## CdCo3V4O12 (Im-3)
r²SCAN results
net magnetization: 0.65 μB per atom

## Bi2Sb4SeTe8 (P3m1)
PET-OMat-S+D3(BJ) (machine-learned potential) results
elastic tensor component C44: 27.07 GPa
ν_VRH: 0.275

## Ti2SiBiTe2 (P-4m2)
BEEF-vdW results
elastic tensor component C33: 145.3 GPa
elastic tensor component C44: 34.42 GPa
ν_VRH: 0.286

## Na4MgSi2Se6 (C2), uniaxially strained by -1% along [100]
PET-OMat-S (machine-learned potential) results
atomic volume: 24.2 Å³/atom

## Ir5Sn2 (P4/mmm)
HSE06 results
elastic tensor component C33: 229.7 GPa
elastic tensor component C44: 110.6 GPa
ν_VRH: 0.329
longitudinal wave velocity of the polycrystalline aggregate: 4.321 km/s
polycrystalline transverse sound velocity: 2.182 km/s
Debye temperature derived from elastic moduli: 284.2 K

## C12H14N4O6Zn (P-1), under 0.5 GPa pressure
r2SCAN+D3(BJ) results
electron band mass: 1.68 m_e

## InGa5Te3Se3 (Cm), under 0.5 GPa pressure
r2SCAN+D3(BJ) results
atomic volume: 27.9 Å³/atom

## ZrPdAuIn (F-43m)
MACE-MPA-0 (machine-learned potential) results
Voigt–Reuss–Hill shear modulus: 34.73 GPa
polycrystalline Young's modulus (Hill): 95.10 GPa
elastic tensor component C11: 146.0 GPa
elastic tensor component C12: 108.9 GPa
elastic tensor component C44: 52.75 GPa
ν_VRH: 0.369

## Pb2IrO4 (I4/mmm)
OFR2 results
atomic volume: 14.1 Å³/atom

## Co10NiPtAl4 (Imm2), uniaxially strained by -4.5% along [100]
PBEsol results
remark: doubtful
strain energy: 18.09 meV atom⁻¹

## Ba2RuPbS6 (P4/mmm)
SCAN+rVV10 results
power reflection coefficient at 589 nm: 28.28 %
refractive index n (λ = 589 nm): 1.823
extinction coefficient at 589 nm: 1.482
refractive index n (λ = 193 nm): 1.655
extinction coefficient at 193 nm: 1.534

## CsK2AsO4 (I-42m), ε = +1% along [110], all other strain components zero
PBEsol results
electron band mass: 0.43 m_e

## RbCrTe2O8 (P-3)
HSE06 results
electron band mass: 0.59 m_e

## NbAu3Zn2 (P4/mmm)
PET-OMat-S (machine-learned potential) results
Voigt–Reuss–Hill shear modulus: 34.87 GPa
polycrystalline Young's modulus (Hill): 95.81 GPa
elastic tensor component C11: 167.7 GPa
elastic tensor component C12: 99.92 GPa
elastic tensor component C13: 117.3 GPa
elastic tensor component C33: 136.9 GPa

## Ta2Si2CGe3 (Cmm2)
r²SCAN results
atomic volume: 17.4 Å³/atom

## Al2Ge2TeSe (P2/m)
r2SCAN+rVV10 results
electron band mass: 0.33 m_e